crystal	case	theory	remark	result
amorphous SiO2 with 4.1×10¹⁴ OH/cm²	reaction EtOH → OEt* + H* (by O-H scission, opening one of the surface's Si-O bonds; EtOH = ethanol), 10 Pa gas pressure, 1.45 nm² cell	transition-state theory on rev-vdW-DF2//r²SCAN+rVV10	this method missed its lab check on sticking probabilities; a lower path may exist; one patch of a glass that a learned potential made; the slab has a lower form; with estimated vibrations	log k (base 10, k in s⁻¹) for the surface reaction from the adsorbed state at 250 °C 0.5
a-Si3N4 with 4.3 NH2/nm² and 4.3 NH/nm²	reaction N-H* + MoO2Cl2 → N-MoO2Cl* + HCl at a full inhibitor layer of benzotriazole (bound by benzotriazole + NH2* → C6H4N3* + NH3; 3.4 per nm²), 10 Pa gas pressure, 1.16 nm² cell	transition-state theory on rev-vdW-DF2//r²SCAN+rVV10	not checked against measurements; a higher saddle may lie on the way; an unconfirmed saddle; its edge-sharing tetrahedra may be unusually reactive; one patch of a glass that a learned potential made; the slab has a lower form; with estimated vibrations	log k (base 10, k in s⁻¹) for the surface reaction from the adsorbed state at 400 °C 0.5